First-principles data

Formula; Space group; Case; Method; Remark; Result
TiNb5Al2C4; P3m1; Zr substituting for Nb (site 2 of 5), 1 in 20; hybrid DFT (HSE06); doubtful: the cell isn't fully relaxed; density of states within about 0.4 eV of the Fermi energy 0.261 states/eV per atom
Zr7As4; P-1; Pb on the As site (site 4 of 4), 1 in 16; hybrid DFT (HSE06); -; density of states within about 0.4 eV of the Fermi energy 0.499 states/eV per atom
La8Ir3Te4Se; R-3m; neutral missing La atom (next to 3 Ir and 3 Te), 32-atom cell; DFT-PBEsol; -; density of states within about 0.4 eV of the Fermi energy 0.640 states/eV per atom
TiTaO4; P21/c; neutral O vacancy (next to 1 Ta and 2 Ti), 36-atom cell; DFT (r2SCAN); -; "density of states within about 0.4 eV of the Fermi energy 0.265 states/eV per atom; spin polarization ratio near the Fermi energy 48.77 %; net spin magnetic moment per cell 3.991 μB; highest spin magnetic moment among all atomic sites 0.705 μB"
CaZn2; P6_3/mmc; Al on the Zn site (6-fold site), 1 in 24; DFT (r2SCAN); -; density of states within about 0.4 eV of the Fermi energy 0.411 states/eV per atom
Zr8GaCo3; P422; -; DFT-PBEsol; -; "density of states within about 0.4 eV of the Fermi energy 1.243 states/eV per atom; Hill-averaged shear modulus G_H 22.69 GPa; Young's modulus (Voigt–Reuss–Hill average) 64.19 GPa; highest phonon frequency at q = 0 for the cell used in the calculation 226.1 1/cm; excess enthalpy over a mechanical mixture of I4/mcm Zr2Co and I4/mcm Zr2Ga 29.87 meV per atom; isotropic Poisson ratio (VRH) 0.414"
La2GaAl5; Amm2; -; r²SCAN+SOC; -; density of states within about 0.4 eV of the Fermi energy 0.304 states/eV per atom
Cu2AlTeSe2; Cm; -; SOGGA; -; density of states within about 0.4 eV of the Fermi energy 0.538 states/eV per atom
TaW3; P4/mmm; -; rev-vdW-DF2; -; density of states within about 0.4 eV of the Fermi energy 0.405 states/eV per atom
CuGa4Al; I4/mcm; Ge on the Al site, 1 in 4; DFT-PBEsol; -; density of states within about 0.4 eV of the Fermi energy 0.332 states/eV per atom
Pt2Se3Te; P3m1; neutral antisite Pt on the Te sublattice (site 2 of 2), 36-atom cell; rVV10; doubtful: the average over energy may be far from the value at the Fermi level itself, and can even change the other way; density of states within about 0.4 eV of the Fermi energy 0.308 states/eV per atom
Hf5Ti2C3N4; R3m; -; revTPSS; -; density of states within about 0.4 eV of the Fermi energy 0.274 states/eV per atom